DFT results

formula & symmetry & system & functional & remark & electron effective mass m* [m₀] & experimental value \\
\hline
SrYF5 & P4/mmm, No. 123 & - & DFT-PBEsol & - & 0.80 & - \\
RbNaGeF6 & P312, No. 149 & - & DFT-r2SCAN & - & 0.66 & - \\
C2H4O2SSe & Pc, No. 7 & -3% uniaxial strain along [010], other dimensions held & rVV10 & - & 1.00 & - \\
TeO2 & Ima2 & +4.5% shear strain between [001] and [100] & DFT-r2SCAN & - & 0.56 & - \\
Cu2GaAlS4 & I-4, No. 82 & +3% uniaxial strain along [110] & vdW-DF3-opt2 & - & 0.18 & - \\
Ga2SSeTe & Pm, No. 6 & - & DFT (LDA) & - & 0.25 & - \\
SrGaSiH & P3m1, No. 156 & -1.2% biaxial strain in the (10-10) plane & rev-vdW-DF2 & - & 0.28 & - \\
indium pyrosilicate & P2_1/m, No. 11 & on the lattice of Y2Si2O7 & mBJ & - & 0.44 & - \\
LiLa2FeO6 & R-3, No. 148 & -1% biaxial strain in the (11-20) plane & HSEsol & not the ground state; doubtful & 1.49 & - \\
C9H5F3MoO3 & P1, No. 1 & at 2 GPa & optB86b-vdW & doubtful & 9.09 & - \\
C7H6N2 & P2_1, No. 4 & at 2 GPa & r²SCAN+D3(BJ) & - & 2.53 & - \\
SrB2S4 & R-3, No. 148 & +1% biaxial strain in the (0001) plane & DFT-PBEsol & - & 1.22 & - \\
mercury(II) fluoride & Pnma, No. 62 & - & GLLB-SC & - & 0.32 & - \\
Ba2InGaO5 & Cm, No. 8 & -0.5% biaxial strain in the (001) plane & DFT (LDA) & - & 0.31 & - \\
lithium indium ditelluride & I-42d, No. 122 & on the lattice of LiGaTe2 & GLLB-SC & - & 0.43 & - \\
CsHgTlCl6 & P312, No. 149 & +3% uniaxial strain along [11-20] & DFT-HSE06 & - & 0.84 & - \\
Hf4ZrS6Se4 & P3m1, No. 156 & at 0.5 GPa & HSE06+D3 & doubtful: the result may have an error that comes from the set-up or the analysis & 0.62 & - \\
Li2Ga2Se3Te & C2, No. 5 & - & PBEsol+D3(BJ) & - & 0.23 & - \\
C4OS5 & Pc, No. 7 & - & DFT (LDA) & - & 1.39 & - \\
PbAl2ZrO6 & R32, No. 155 & - & mTASK & - & 1.34 & - \\
WZ gallium(III) arsenide & - & -3% biaxial strain in the (11-20) plane & DFT-PBEsol & - & 0.14 & GaAs (phase not stated): electron mass 0.07 m_e (2.5e+18 carriers per cm³, 4.2 K, Shubnikov-de Haas effect) \\
Li6PO5I & F-43m & +2% biaxial strain in the (001) plane & DFT-PBEsol & - & 0.51 & - \\
KLiCdO2 & C2/m & - & DFT-r2SCAN & - & 0.40 & - \\
BeMnS2 & I-42d, No. 122 & at 3 GPa & WC & doubtful & 2.49 & - \\